Computed values

OFR2 run on Ti6Nb3NiPd2 [Cmmm] finished: calculated energy band gap = 0.0 eV